DFT results

r2SCAN+rVV10 with HSE06 band edges gives P21/c ZrO2(11-1) on Pmn21 AgCd2GaS4(100) a hole barrier from ZrO2 into AgCd2GaS4 of -1.98 eV and an electron barrier from AgCd2GaS4 into ZrO2 of 1.00 eV. DFT-r2SCAN gives anti-Ruddlesden–Popper Ca4As2O (space group I4/mmm) a volume of 22.6 Å³ per atom. r2SCAN+rVV10 gives SrO (100) on top of BeSe (100) an ideal work of separation of 1.74 J m-2, a shortest interfacial contact distance of 1.53 angstrom and an interface dipole potential of -3.20 eV. r2SCAN+rVV10 predicts that hexagonal NbN (10-12) on top of TiC (100), coincidence cell 2 has an ideal work of separation of 4.08 J m-2, a shortest interfacial contact distance of 2.07 angstrom and a work function difference (NbN minus TiC) of -0.532 eV. r2SCAN+rVV10 predicts that YBO3 (100) on top of PbSe (100) has an ideal work of separation of 0.778 J m-2, a shortest interfacial contact distance of 2.54 angstrom and an interface dipole potential of -0.555 eV. r2SCAN+rVV10 gives VNi3 (001) on top of NaMgAs (001) a shortest interfacial contact distance of 2.48 angstrom and an interface dipole potential of 2.97 eV. r2SCAN+rVV10 with HSE06 band edges predicts that rhombohedral InSe (0001) on a Ca5P3O12F (11-20) substrate has a hole barrier from InSe into Ca5P3O12F of 1.63 eV and an electron barrier from Ca5P3O12F into InSe of -4.79 eV. r2SCAN+rVV10 gives Fm-3m Co2MnGa(110) on Im-3m W(110) an ideal work of separation of 5.29 J m-2, a shortest interfacial contact distance of 2.48 angstrom and a work function difference (Co2MnGa minus W) of -0.0994 eV. r2SCAN+rVV10 predicts that BiOBr (001) on top of SrTiO3 (100) has an ideal work of separation of 0.449 J m-2, a shortest interfacial contact distance of 2.94 angstrom and an interface dipole potential of -0.807 eV. DFT-r2SCAN gives Ta5Ga2Si (space group I4/mcm) a formation energy of -0.43 eV atom⁻¹. r2SCAN+rVV10 gives Fm-3m NdSe(100) on P63/mmc SrAgP(10-10) a shortest interfacial contact distance of 2.49 angstrom and an interface dipole potential of -0.360 eV. r2SCAN+rVV10 predicts that ZrS (001) on top of NdS2 (100) (remark: this method failed a lab check: work of separation) has an ideal work of separation of 0.607 J m-2. r2SCAN+rVV10 with HSE06 band edges gives BaSe (100) on a BaS (100) substrate a hole barrier from BaSe into BaS of 0.777 eV and an electron barrier from BaS into BaSe of 0.379 eV. r2SCAN+rVV10 with HSE06 band edges gives Fm-3m Ag(111) on P-3m1 Sm2O2S(01-11), fit 2 (remark: this method failed a lab check: a barrier's change between two metals on one substrate; 4f levels left out) a ΦBn of 1.51 eV and a ΦBp of 2.43 eV. DFT-r2SCAN predicts that orthorhombic cobalt digermanide (space group Cmce) has a formation energy of -0.01 eV atom⁻¹. r2SCAN+rVV10 gives CdPSe3 on InSe an adhesion energy of 11.9 meV/Å^2, an interface spacing of 3.52 angstrom and an interface dipole energy of -0.0461 eV. r2SCAN+rVV10 with HSE06 band edges gives R-3c InF3(01-12) on P21/c Mg3P2O8(011) a hole barrier from InF3 into Mg3P2O8 of -2.78 eV and an electron barrier from Mg3P2O8 into InF3 of -3.59 eV. r2SCAN+rVV10 with HSE06 band edges predicts that a FeAl3Si2 (001) contact on KMgF3 (100) (remark: this method failed a lab check: a barrier's change between two metals on one substrate) has a ΦBn of 2.90 eV and a ΦBp of 6.90 eV. HSE06 + SOC predicts that Hg0.1875Cd0.0625Mg0.75S0.875Se0.125/ZnS0.375Se0.625 on ZnS0.125Se0.875(001) has an electron barrier from Hg0.1875Cd0.0625Mg0.75S0.875Se0.125 into ZnS0.375Se0.625 of 0.382 eV, a hole barrier from Hg0.1875Cd0.0625Mg0.75S0.875Se0.125 into ZnS0.375Se0.625 of -0.753 eV, a calculated band gap of Hg0.1875Cd0.0625Mg0.75S0.875Se0.125 of 2.92 eV and a calculated band gap of ZnS0.375Se0.625 of 2.55 eV. r2SCAN+rVV10 predicts that Mo2GaC (0001) on top of Th3N4 (0001) has a shortest interfacial contact distance of 2.09 angstrom and an interface dipole potential of 1.86 eV. r2SCAN+rVV10 with HSE06 band edges predicts that P63/mmc C(0001) on R-3c RhF3(0001) (remark: this method failed a lab check: a barrier's change between two metals on one substrate) has a ΦBn of 1.79 eV and a ΦBp of 1.41 eV. r2SCAN+rVV10 with HSE06 band edges predicts that P-4m2 Ga2AsP(100) [zincblende (110)] on I-42d CuInS2(110) has a hole barrier from Ga2AsP into CuInS2 of 0.399 eV and an electron barrier from CuInS2 into Ga2AsP of 0.970 eV. DFT-r2SCAN gives tetragonal GaCoTc (space group I4mm) an in-plane strain for the best match to the Si(001) substrate without symmetry breaking of 2.3 %, a minimal coincident interface area (MCIA) with Si(001) at 2% tolerance of 89 Å², a lattice mismatch strain with Si(001) for the best simple match that retains symmetry of 2.3 % and a lattice mismatch strain with Si(001) at the best simple match of 2.3 %. r2SCAN+rVV10 predicts that PdCoO2 (0001) on top of Au (111) has an ideal work of separation of 3.65 J m-2, a shortest interfacial contact distance of 2.80 angstrom and a work function difference (PdCoO2 minus Au) of -0.968 eV.